DFT results

O vacancy with 2 N in place of 2 O beside it near the interface of amorphous SiO2 on β-Ga2O3(-201), 1.0 Å from interface 1 on the β-Ga<sub>2</sub>O<sub>3</sub> side / r²SCAN (remark: one site in one model; a metastable level in HSE06; the defect moves or rebonds away from this site; includes a wider rearrangement of the stack; the same calculation in HSE06 missed its lab check) / ε(+2/+1) above the β-Ga<sub>2</sub>O<sub>3</sub> valence band maximum 1.00 eV
C on O's site with added H near the interface of amorphous Al2O3 on β-Ga2O3(-201), 3.4 Å from interface 1 on the β-Ga<sub>2</sub>O<sub>3</sub> side / HSE (remark: one site in one model; includes a wider rearrangement of the stack; this method missed its lab check) / ε(+3/+1) above the β-Ga<sub>2</sub>O<sub>3</sub> valence band maximum 2.52 eV